Simulation summary

1. bare cubic TaN(100), distorted, reaction MoO2Cl2 → MoO2Cl* + Cl* at a full inhibitor layer of (dimethylamino)trimethylsilane (bound by SiMe3(NMe2) → SiC5H14N* + ½ H2; 1.9 per nm²), 1.54 nm² cell, gas at 10 Pa: transition-state theory on rev-vdW-DF2//r²SCAN+rVV10 (remark: not checked against measurements; an unconfirmed saddle; its electronic state is in doubt; the ideal slab's distortion is peculiar to this cell; with estimated vibrations) log k (base 10, k in s⁻¹) for the surface reaction from the adsorbed state at 400 °C 10.9, common logarithm of the rate coefficient for the reverse process (per second) at 400 °C 10.3, lg(r_f / s⁻¹) per site, reverse reaction excluded, T = 400 °C 4.2
2. Ge(100)-2×1:H, with a single H on every dimer atom, reaction MoF6 → MoF5* + F*, 1.28 nm² cell, gas at 10 Pa: transition-state theory on optB88-vdW//r²SCAN+rVV10 (remark: r2SCAN+rVV10 missed its lab check on sticking probabilities; a structure isn't fully relaxed; an electron probably moves on adsorption; its electronic state is in doubt; with estimated vibrations) log k (base 10, k in s⁻¹) for the surface reaction from the adsorbed state at 250 °C -5.6
3. amorphous SiO₂ surface with an OH density of 4.1 nm⁻², reaction O-[C3H9Si]* + AlHMe2 → O-AlHMe* + [C3H9Si]Me (AlHMe2 = hydridodimethylaluminium) at a full inhibitor layer of (dimethylamino)trimethylsilane (bound by SiMe3(NMe2) + H* → SiC3H9* + C2H7N; 2.8 per nm²), 1.45 nm² cell, gas at 10 Pa: transition-state theory on HSE06-D3(BJ)//r²SCAN+rVV10 (remark: not checked against measurements; one patch of a glass that a learned potential made; the slab has a lower form; with estimated vibrations) log k (base 10, k in s⁻¹) for the surface reaction from the adsorbed state at 250 °C 0.5
4. amorphous InGaZnO₄ surface with an OH density of 6.9 nm⁻², reaction Hf(MeCp)2Me(OMe) → Hf(MeCp)2(OMe)* + Me* (with one of the surface's OH pulled off it and onto the Hf in the product's settled form, so that the unit has no bond to the surface; Hf(MeCp)2Me(OMe) = methoxo(methyl)bis(methylcyclopentadienyl)hafnium), 1.16 nm² cell, gas at 10 Pa: transition-state theory on ωB97M-V//r²SCAN+rVV10 (remark: r2SCAN+rVV10 missed its lab check on sticking probabilities; one patch of a glass that a learned potential made; the slab has a lower form; with estimated vibrations) log k (base 10, k in s⁻¹) for the surface reaction from the adsorbed state at 250 °C 7.3
5. bare TiN(100), reaction [C7H8N]* + Ru(EtCp)2 → EtCp* + [C7H8N]Ru(EtCp) (Ru(EtCp)2 = bis(ethylcyclopentadienyl)ruthenium) at a full inhibitor layer of p-toluidine (bound by toluidine → C7H8N* + ½ H2; 5.6 per nm²), less one molecule per cell,, 1.78 nm² cell, gas at 10 Pa: transition-state theory on optB88-vdW//r²SCAN+rVV10 (remark: not checked against measurements; a surface atom is drawn up, over an unknown barrier; an inhibitor lifts off the surface, over an unknown barrier; from a constrained structure, not a true saddle; its electronic state is in doubt; with estimated vibrations) log k (base 10, k in s⁻¹) for the surface reaction from the adsorbed state at 250 °C -53.3
6. hydroxylated (1̄11) surface of monoclinic ZrO₂, with 4.5 bridging OH groups per nm², reaction Ru(acac)3 → Ru(acac)2* + acac* (Ru(acac)3 = tris(acetylacetonato)ruthenium), 1.33 nm² cell, gas at 10 Pa: transition-state theory on rev-vdW-DF2//r²SCAN+rVV10 (remark: this method missed its lab check on sticking probabilities; a lower, reacted state exists; with estimated vibrations) log k (base 10, k in s⁻¹) for the surface reaction from the adsorbed state at 250 °C 2.0
7. clean ruthenium (0001) surface, reaction HfCp2Me2 → Hf(C5H5)Me2* + C5H5* (HfCp2Me2 = bis(cyclopentadienyl)dimethylhafnium) at a full inhibitor layer of 3-hexyne (bound by hexyne → C6H9* + ½ H2; 3.2 per nm²), 1.57 nm² cell, gas at 10 Pa: transition-state theory on rev-vdW-DF2//r²SCAN+rVV10 (remark: not checked against measurements; from a constrained structure, not a true saddle; with estimated vibrations) log k (base 10, k in s⁻¹) for the surface reaction from the adsorbed state at 250 °C -27.5
8. amorphous Ta2O5 with 4.7 OH per nm², carrying the product of Mo(cht)(CO)3 → Mo(cht)(CO)2* + CO, reaction Mo(cht)(CO)2* + H2 → Mo(cht)(CO)(H2)* + CO, 1.27 nm² cell, gas at 10 Pa: transition-state theory on ωB97M-V//r²SCAN+rVV10 (remark: not checked against measurements; one patch of a glass that a learned potential made; the ligand could probably leave far faster unaided; the slab has a lower form; with estimated vibrations) log k (base 10, k in s⁻¹) for the surface reaction from the adsorbed state at 250 °C 0.3
9. hydrogen-terminated 4H-SiC(0001) surface with one H bonded to each topmost Si, reaction Si-H* + Hf(MeCp)2Me(OMe) → Si-OMe* + HfH(MeCp)2Me (Hf(MeCp)2Me(OMe) = methoxo(methyl)bis(methylcyclopentadienyl)hafnium), 0.98 nm² cell, gas at 10 Pa: transition-state theory on rev-vdW-DF2//r²SCAN+rVV10 (remark: this method missed its lab check on sticking probabilities; a lower path may exist; on the hexagonally stacked one of this polytype's two terraces; with estimated vibrations) log k (base 10, k in s⁻¹) for the surface reaction from the adsorbed state at 250 °C -16.3
10. disordered RuO₂ layer on Ru(0001), with 3.8 OH per nm² (a model of ruthenium's native oxide), reaction [C4H12NSi]* + Ru(EtCp)2 → EtCp* + [C4H12NSi]Ru(EtCp)* (Ru(EtCp)2 = bis(ethylcyclopentadienyl)ruthenium) at a full inhibitor layer of bis(dimethylamino)dimethylsilane (bound by SiMe2(NMe2)2 + H* → SiC4H12N* + C2H7N; 1.9 per nm²), less one molecule per cell,, 1.57 nm² cell, gas at 10 Pa: transition-state theory on optB88-vdW//r²SCAN+rVV10 (remark: not checked against measurements; a structure isn't fully relaxed; from a constrained structure, not a true saddle; its electronic state is in doubt; one patch of a glass that a learned potential made; with estimated vibrations) log k (base 10, k in s⁻¹) for the surface reaction from the adsorbed state at 250 °C -34.0
11. clean copper (111) surface, reaction [C6H5N]H* + AlH3(NMe3) → [C6H5N]AlH2(NMe3)* + H2 (AlH3(NMe3) = trihydrido(trimethylamine)aluminium) at a full inhibitor layer of aniline (bound by aniline → C6H6N* + ½ H2; 5.4 per nm²), 1.48 nm² cell, gas at 10 Pa: transition-state theory on rev-vdW-DF2//r²SCAN+rVV10 (remark: not checked against measurements; from a constrained structure, not a true saddle; with estimated vibrations) log k (base 10, k in s⁻¹) for the surface reaction from the adsorbed state at 250 °C -30.3
12. Si(100)-(2×1), with one NH2 and one H on each dimer, and every NH2 on the same side of the row, reaction Si-H* + Ru(dmbd)(CO)3 → Si-Ru(CO)3(dmbd·H)* (Ru(dmbd)(CO)3 = tricarbonyl(2,3-dimethylbutadiene)ruthenium), 1.18 nm² cell, gas at 10 Pa: transition-state theory on optB88-vdW//r²SCAN+rVV10 (remark: r2SCAN+rVV10 missed its lab check on sticking probabilities; the saddle may be that of another motion; with estimated vibrations) log k (base 10, k in s⁻¹) for the surface reaction from the adsorbed state at 250 °C -2.3
13. clean (001) surface of C54-TiSi₂, reaction [C2H5O]* + MoCl5 → Cl* + [C2H5O]MoCl4* at a full inhibitor layer of ethanol (bound by EtOH → C2H5O* + H*; 5.1 per nm²), less one molecule per cell,, 1.57 nm² cell, gas at 10 Pa: transition-state theory on optB88-vdW//r²SCAN+rVV10 (remark: not checked against measurements; from a constrained structure, not a true saddle; the slab has a lower form; with estimated vibrations) log k (base 10, k in s⁻¹) for the surface reaction from the adsorbed state at 400 °C 4.1
14. amorphous Si₂N₂O (1.7 NH₂/nm², 3.4 OH/nm², 3.4 NH/nm²), reaction N-H* + RuCp2 → N-Ru(C5H5)* + CpH (RuCp2 = bis(cyclopentadienyl)ruthenium), 1.18 nm² cell, gas at 10 Pa: transition-state theory on optB88-vdW//r²SCAN+rVV10 (remark: r2SCAN+rVV10 missed its lab check on sticking probabilities; its edge-sharing tetrahedra may be unusually reactive; one patch of a glass that a learned potential made; the slab has a lower form; with estimated vibrations) log k (base 10, k in s⁻¹) for the surface reaction from the adsorbed state at 250 °C -7.7
15. amorphous MoO₃ with 4.1 OH·nm⁻² representing the native oxide on molybdenum, following the surface reaction O-H* + MoO₂Br₂ → O-MoO₂Br* + HBr, reaction MoO2Br* + H2 → (MoO2Br·H2)* (with its H-H bond parted), 1.46 nm² cell, gas at 10 Pa: transition-state theory on HSE06-D3(BJ)//r²SCAN+rVV10 (remark: not checked against measurements; a structure isn't fully relaxed; one patch of a glass that a learned potential made; the path was followed in a higher electronic state; the precursor's own reaction is doubtful; with estimated vibrations) log k (base 10, k in s⁻¹) for the surface reaction from the adsorbed state at 250 °C -7.6
16. amorphous Al₂O₃ surface with an OH density of 7.2 nm⁻², reaction O-H* + SiH4 → O-SiH3* + H2, 1.11 nm² cell, gas at 10 Pa: transition-state theory on optB88-vdW//r²SCAN+rVV10 (remark: r2SCAN+rVV10 missed its lab check on sticking probabilities; a higher saddle may lie on the way; an unconfirmed saddle; an upper limit; from a constrained structure, not a true saddle; includes a surface proton's move; one patch of a glass that a learned potential made; other bonds change too; the slab has a lower form) log k (base 10, k in s⁻¹) for the surface reaction from the adsorbed state at 250 °C 4.4
17. clean molybdenum (110) surface, reaction [C4H9S]* + ZnEt2 → Et* + [C4H9S]ZnEt (ZnEt2 = diethylzinc) at a full inhibitor layer of butanethiol (bound by BuSH → C4H9S* + ½ H2; 5.9 per nm²), 1.54 nm² cell, gas at 10 Pa: transition-state theory on optB88-vdW//r²SCAN+rVV10 (remark: not checked against measurements; from a constrained structure, not a true saddle; the products lie above the transition state; the top may be a constrained point on the way into the layer; with estimated vibrations) log k (base 10, k in s⁻¹) for the surface reaction from the adsorbed state at 250 °C -12.7
18. amorphous HfO2 with 6.7 OH per nm², reaction Hf(NMe2)4 → HfC8H24N4(H)* (in which the surface's O-H bond parts, with what it took from the surface in brackets; Hf(NMe2)4 = tetrakis(dimethylamido)hafnium) at a full inhibitor layer of imidazole (bound by imidazole + OH* → C3H3N2* + H2O; 3.3 per nm²), less one molecule per cell,, 1.19 nm² cell, gas at 10 Pa: transition-state theory on optB88-vdW//r²SCAN+rVV10 (remark: not checked against measurements; from a constrained structure, not a true saddle; one patch of a glass that a learned potential made; with estimated vibrations) log k (base 10, k in s⁻¹) for the surface reaction from the adsorbed state at 250 °C 12.4
19. amorphous WO₃ with 4.1 OH/nm² (model of the native oxide on W), reaction MoCl5 → MoCl4* + Cl* at a full inhibitor layer of ethanol (bound by EtOH + OH* → C2H5O* + H2O; 3.4 per nm²), less one molecule per cell,, 1.46 nm² cell, gas at 10 Pa: transition-state theory on rev-vdW-DF2//r²SCAN+rVV10 (remark: not checked against measurements; a lower path may exist; one patch of a glass that a learned potential made; the top may be a constrained point on the way into the layer; with estimated vibrations) log k (base 10, k in s⁻¹) for the surface reaction from the adsorbed state at 400 °C 9.9
20. clean tungsten (110) surface, reaction HfCp(NMe2)3 → C11H22HfN3* + H* (by C-H scission; HfCp(NMe2)3 = (cyclopentadienyl)tris(dimethylamido)hafnium) at a full inhibitor layer of butyltrihydroxysilane (bound by Si(nBu)(OH)3 → SiC4H11O3* + ½ H2; 5.4 per nm²), less one molecule per cell,, 1.48 nm² cell, gas at 10 Pa: transition-state theory on optB88-vdW//r²SCAN+rVV10 (remark: not checked against measurements; from a constrained structure, not a true saddle; the reference layer relaxed to a lower form; with estimated vibrations) log k (base 10, k in s⁻¹) for the surface reaction from the adsorbed state at 250 °C -51.1
21. amorphous TiO2 with 4.1 OH per nm², carrying the product of O-H* + MoO2(acac)2 → O-MoO2(acac)* + Hacac, reaction MoO2(acac)* + H2 → MoHO(OH)(acac)*, 1.46 nm² cell, gas at 10 Pa: transition-state theory on HSE06-D3(BJ)//r²SCAN+rVV10 (remark: not checked against measurements; one patch of a glass that a learned potential made; the precursor's own reaction is doubtful; with estimated vibrations) log k (base 10, k in s⁻¹) for the surface reaction from the adsorbed state at 250 °C -7.3
22. clean platinum (111) surface, reaction [C5H4N]* + Hf(NMe2)4 → NMe2* + [C5H4N]Hf(NMe2)3* (Hf(NMe2)4 = tetrakis(dimethylamido)hafnium) at a full inhibitor layer of pyridine (bound by pyridine → C5H4N* + ½ H2; 4.2 per nm²), 1.67 nm² cell, gas at 10 Pa: transition-state theory on optB88-vdW//r²SCAN+rVV10 (remark: not checked against measurements; from a constrained structure, not a true saddle; with estimated vibrations) log k (base 10, k in s⁻¹) for the surface reaction from the adsorbed state at 250 °C -27.1
23. (0001) facet of hexagonal La₂O₃ bearing 10.0 hydroxyl (OH) groups per square nanometer, reaction HfCl4 → HfCl3* + Cl* at a full inhibitor layer of aniline (bound by aniline + OH* → C6H6N* + H2O; 3.3 per nm²), 1.20 nm² cell, gas at 10 Pa: transition-state theory on HSE06-D3(BJ)//r²SCAN+rVV10 (remark: not checked against measurements; from a constrained structure, not a true saddle; other bonds change too; the slab has a lower form; the surface has many forms, and lower ones may exist; the top may be a constrained point on the way into the layer; with estimated vibrations) log k (base 10, k in s⁻¹) for the surface reaction from the adsorbed state at 250 °C 6.0
24. amorphous Si3N4 with 4.3 NH2 and 4.3 NH per nm², carrying the product of N-H* + MoO2(acac)2 → N-MoO2(acac)* + Hacac, reaction MoO2(acac)* + H2 → MoHO(OH)(acac)*, 2.33 nm² cell, gas at 10 Pa: transition-state theory on optB88-vdW//r²SCAN+rVV10 (remark: not checked against measurements; its edge-sharing tetrahedra may be unusually reactive; one patch of a glass that a learned potential made; the precursor's own reaction is doubtful; the reference surface relaxed to a lower form; the slab has a lower form; with estimated vibrations) log k (base 10, k in s⁻¹) for the surface reaction from the adsorbed state at 250 °C -4.5